Q: What does r2SCAN meta-GGA give for Th2SnO5 (P4/nmm)?
A: The elongation of the equilibrium crystal shape is 1, the equilibrium crystal shape (ECS) flatness is 8.45, the percentage area of the main crystallographic form in the equilibrium habit is 80 %, the ⟨γ⟩_Wulff is 0.30 J m-2 and the equilibrium morphology sphericity is 0.48.

Q: What does r2SCAN meta-GGA give for the (010) surface of MoFe7As16 (P2/m)?
A: The γ_surf is 1.2 J m-2.

Q: What does r2SCAN meta-GGA give for the (0001) surface of YSn4Te2 (P-3m1)?
A: The work function Φ is 6.0 eV.

Q: What does r2SCAN meta-GGA give for MgSe2 (Pnnm)?
A: The shallow-donor binding energy in the hydrogenic effective-mass approximation is 75.6 meV, the aB* of a hydrogen-like donor is 9.7 angstrom and the static relative permittivity εr screening a point charge is 9.8.

Task: estimate the r²SCAN+rVV10 result for the (010) surface of Rb3BiO (Cm).
Answer: γ_surf 0.3 J m-2

Q: What does r2SCAN meta-GGA give for the (01-1) surface of litidionite (KNaCuSi4O10)?
A: The ionization potential is 5.7 eV.

Task: estimate the r²SCAN+rVV10 result for a neutral Cl vacancy in TlSr2Cl5 (P21/c).
Answer: change in total cell magnetization due to one vacancy 1 μB

Q: What does r2SCAN meta-GGA give for Na9CaZr24N36 (Pm)?
A: The G-modulus is 79 GPa and the E is 198 GPa.